First-principles data

We ran r²SCAN molecular dynamics on the O PKA in indium gallium zinc oxide (InGaZnO4) (layered, Ga/Zn-ordered structure, axes b < a < c, bonded to 3 In and 1 Zn, 182-atom cell at 0 K, kicked along [0.54 -0.85 1], 38° from pointing at a bonded neighbour, on a line that passes 0.7 Å from the O atom 4.7 Å ahead, one trajectory after a recoil of 18.8 eV) (remark: may be off, as a trajectory didn't conserve energy well) and found that its kinetic energy of the struck atom (at 28.63 fs) is 4.71 eV, its kinetic energy of the struck atom (at 41.47 fs) is 1.23 eV, its kinetic energy of the struck atom (at 63.05 fs) is 0.39 eV, its kinetic energy of the struck atom (at 94.76 fs) is 0.13 eV, its kinetic energy of the struck atom (at 138.74 fs) is 0.03 eV and its kinetic energy of the struck atom (at 209.11 fs) is 0.18 eV.
When the Ga PKA in gallium mononitride (GaN) in P63mc (wurtzite phase, 51.4 eV PKA bonded to 4 N, 192 atoms, T = 0 K, launched ~3° off [000-1] and 69° off the vector to a bonded neighbor, aimed to miss the N atom 3.2 Å ahead by 0.2 Å, one MD run) is calculated with r²SCAN molecular dynamics, the kinetic energy of the struck atom (at 57.84 fs) is 0.54 eV, the kinetic energy of the struck atom (at 87.29 fs) is 0.33 eV, the kinetic energy of the struck atom (at 129.34 fs) is 0.25 eV, the kinetic energy of the struck atom (at 194.68 fs) is 3.53 eV, the kinetic energy of the struck atom (at 289.07 fs) is 0.41 eV and the kinetic energy of the struck atom (at 434.8 fs) is 0.18 eV.
We ran r²SCAN molecular dynamics on the In PKA in InGaAs2 (CuAu-ordered ZB, knock-on atom with 4 As neighbours, 144-atom box at 0 K, recoil direction [-0.52 -0.3 1], 24° off the nearest bond, undeflected path passing 1.1 Å from the As atom 2.4 Å ahead, single 17.2 eV recoil run) and found that its kinetic energy of the struck atom (at 7.21 fs) is 16.35 eV, its kinetic energy of the struck atom (at 11.55 fs) is 14.74 eV, its kinetic energy of the struck atom (at 16.17 fs) is 12.04 eV, its kinetic energy of the struck atom (at 24.32 fs) is 7.18 eV, its kinetic energy of the struck atom (at 33.14 fs) is 5.39 eV and its kinetic energy of the struck atom (at 50.62 fs) is 4.41 eV.
We ran r²SCAN molecular dynamics on the N PKA in boron nitride (BN) (h-BN structure, bonded to 3 B, 192-atom cell, 0 K, r2SCAN+rVV10 lattice parameters, PKA direction [0 -1 1 0.32] in four-index notation, 63° off-bond, 1.2 Å impact parameter on the B atom 2.6 Å ahead, individual trajectory, recoil energy 24.8 eV) and found that its kinetic energy of the struck atom (at 2.43 fs) is 21.63 eV, its kinetic energy of the struck atom (at 3.67 fs) is 19.08 eV, its kinetic energy of the struck atom (at 5.63 fs) is 15.27 eV, its kinetic energy of the struck atom (at 7.78 fs) is 11.64 eV, its kinetic energy of the struck atom (at 12.04 fs) is 7.33 eV and its kinetic energy of the struck atom (at 17.4 fs) is 5.10 eV.